Pt cluster with 2 atoms on Ta(110), lowest flat-lying form by r²SCAN+rVV10 -> min. d(Pt–Pt), intracluster 2.95 Å, shortest interatomic distance to Ta in the surface 2.53 Å, Σq_Bader over the cluster atoms -1.99 e, Σm_Hirshfeld over the cluster atoms (spin only) 0.0 μ_B, binding energy of the cluster to the surface, relative to the free cluster in the same frozen geometry (positive if bound) 13.09 eV
AlMe2Cl adsorbed on 4H-SiC(0001), with one H on each top Si atom, coverage 1.02 per nm², intact by HSE06-D3//r²SCAN+rVV10 (remark: not checked against measurements; counts from the monomer, though the vapour can be largely dimers) -> E_slab+ads − E_slab − E_ads,free -0.55 eV
the gas-phase dissociation HfH(NMe2)⁻ → Hf(NMe2) + H⁻ by ωB97M-V//ωB97X-D3(BJ) (remark: not checked against measurements) -> reaction energy for dissociation at 0 K 2.28 eV
thermal-mode ALD Ir on Ir(211) (precursor: Ir(CH2CHCH2)(CO)3, co-reactant: HCOOH), doses: 10 Pa for 2 s then 100 Pa for 10 s, with 5 s purges by a mean-field microkinetic model on optB88-vdW//rev-vdW-DF2 (worse than guessing on published processes) (remark: this model missed its lab check; every site acts as a step edge in the model; the precursor already loosens a ligand as it lands; the model has no sink for the precursor's carbon, so any that stays limits growth; no growth of Ir, with solid C favoured; that may be false, as this functional puts deposition too far uphill; a gap in growth may be false, as a full layer can jam in the model) -> net Ir growth per cycle at 100 °C 0.00 atoms/nm², net Ir growth per cycle at 200 °C 0.00 atoms/nm²